Computed values

uncoated AlN(10-10) substrate, ordered monolayer of the sulfonic acid C12H26O3S (R-SO3H → RSO3* + H*, R = dodecyl, H* on a surface anion), 3.24 molecules per nm², 1 per cell by rev-vdW-DF2 (remark: this kind of calculation missed its lab check; such changes were mostly too negative) => work function change upon coating (vacuum level shift, no band bending) -0.69 eV
bare Cu(100), ordered monolayer of the sulfonic acid C4H10O3S (R-SO3H → RSO3* + ½ H2, R = butyl), 3.94 molecules per nm², 1 per cell by BEEF-vdW on rev-vdW-DF2 geometries (remark: this kind of calculation missed its lab check; such changes were mostly too negative) => work function shift relative to the uncoated surface -1.81 eV
uncoated ZrN(100) substrate, ordered monolayer of the thiol C8H18S (R-SH → RS* + ½ H2, R = octyl), 4.77 molecules per nm², 1 per cell by r2SCAN+rVV10 on rev-vdW-DF2 geometries (remark: this kind of calculation missed its lab check; such changes were mostly too negative) => work function shift relative to the uncoated surface 1.06 eV
bare Al(111), ordered monolayer of the thiol C11H25NS (R-SH → RS* + ½ H2, R = 11-aminoundecyl), 4.15 molecules per nm², 2 per cell by rev-vdW-DF2 (remark: this kind of calculation missed its lab check; such changes were mostly too negative; a thicker slab binds a little more weakly) => work function shift relative to the uncoated surface -1.45 eV
clean wurtzite ZnO(10-10) slab, ordered monolayer of the carboxylic acid C8H8O2 (R-COOH → RCOO* + H*, R = benzyl, H* on a surface anion), 3.98 molecules per nm², 2 per cell by rev-vdW-DF2 (remark: this kind of calculation missed its lab check; such changes were mostly too negative) => work function change upon coating (vacuum level shift, no band bending) -0.43 eV
uncovered (110) surface of SnO2 with the rutile structure, ordered monolayer of the thiol C11H22S (R-SH → RS* + H*, R = undec-10-enyl, H* on a surface anion), 2.33 molecules per nm², 1 per cell by r2SCAN+rVV10 on rev-vdW-DF2 geometries (remark: this kind of calculation missed its lab check; sensitive to the slab's thickness; such changes were mostly too negative) => work function change upon coating (vacuum level shift, no band bending) -0.89 eV
bare Pt(111) surface, ordered monolayer of the phosphonic acid C12H11O3P (R-PO(OH)2 → RPO3H* + ½ H2, R = biphenyl-4-yl), 5 molecules per nm², 2 per cell by BEEF-vdW on rev-vdW-DF2 geometries (remark: this kind of calculation missed its lab check; such changes were mostly too negative; includes a rearrangement of the surface) => work function shift relative to the uncoated surface -2.54 eV
uncoated MgO(100) substrate, ordered monolayer of the sulfonic acid C8H18O3S (R-SO3H → RSO3* + H*, R = octyl, H* on a surface anion), 3.79 molecules per nm², 1 per cell by rev-vdW-DF2 (remark: this kind of calculation missed its lab check; such changes were mostly too negative) => work function change upon coating (vacuum level shift, no band bending) 0.81 eV
uncovered (110) surface of TiO2 with the rutile structure, ordered monolayer of the phosphonic acid C7H9O3P (R-PO(OH)2 → RPO3H* + H*, R = benzyl, H* on a surface anion), 2.61 molecules per nm², 1 per cell by optB88-vdW on rev-vdW-DF2 geometries (remark: this kind of calculation missed its lab check; sensitive to the slab's thickness; such changes were mostly too negative) => work function change upon coating (vacuum level shift, no band bending) -1.23 eV
bare Au(111), ordered monolayer of the alcohol C8H18O (R-OH → RO* + ½ H2, R = octyl), 4.58 molecules per nm², 1 per cell by optB88-vdW on rev-vdW-DF2 geometries (remark: this kind of calculation missed its lab check; such changes were mostly too negative; noisy by about 0.05 eV; without the herringbone reconstruction) => work function shift relative to the uncoated surface -0.78 eV
α-quartz SiO2(0001) with 9.7 geminal silanols per nm², ordered monolayer of the aminosilane C11H19NSi (O-H* + R-SiMe2(NMe2) → O-SiMe2R* + HNMe2, R = benzyl), 1.95 molecules per nm², 2 per cell by optB88-vdW on rev-vdW-DF2 geometries (remark: this kind of calculation missed its lab check; such changes were mostly too negative) => work function change upon coating (vacuum level shift, no band bending) -0.67 eV
bare Nb(110), ordered monolayer of the thiol C6H6S (R-SH → RS* + ½ H2, R = phenyl), 4.34 molecules per nm², 2 per cell by r2SCAN+rVV10 on rev-vdW-DF2 geometries (remark: this kind of calculation missed its lab check; such changes were mostly too negative) => work function shift relative to the uncoated surface -1.99 eV
bare (010) facet of the β polymorph of Ga2O3, ordered monolayer of the amine C6H7N (R-NH2 → RNH2*, R = phenyl), 1.46 molecules per nm², 1 per cell by BEEF-vdW on rev-vdW-DF2 geometries (remark: this kind of calculation missed its lab check; such changes were mostly too negative) => work function change upon coating (vacuum level shift, no band bending) -1.59 eV
bare W(110) surface, ordered monolayer of the carboxylic acid C11H5F17O2 (R-COOH → RCOO* + ½ H2, R = 1H,1H,2H,2H-perfluorodecyl), 2.83 molecules per nm², 1 per cell by optB88-vdW on rev-vdW-DF2 geometries (remark: this kind of calculation missed its lab check; such changes were mostly too negative; noisy by about 0.05 eV; a carboxylate has bent over, and binds through its carbon too) => work function shift relative to the uncoated surface 0.59 eV
unmodified ZrO2(-111) in the monoclinic phase, ordered monolayer of C6H6O (R-OH → RO* + H*, R = phenyl, H* on a surface anion), 2.25 molecules per nm², 1 per cell by r2SCAN+rVV10 on rev-vdW-DF2 geometries (remark: this kind of calculation missed its lab check; such changes were mostly too negative) => work function change upon coating (vacuum level shift, no band bending) -0.48 eV
uncoated GaN(10-10) substrate, ordered monolayer of the phosphonic acid C11H23O3P (R-PO(OH)2 → RPO3H* + H*, R = undec-10-enyl, H* on a surface anion), 4.06 molecules per nm², 2 per cell by optB88-vdW on rev-vdW-DF2 geometries (remark: this kind of calculation missed its lab check; such changes were mostly too negative; protons moved, so the layer isn't quite the equation's product) => work function change upon coating (vacuum level shift, no band bending) 0.76 eV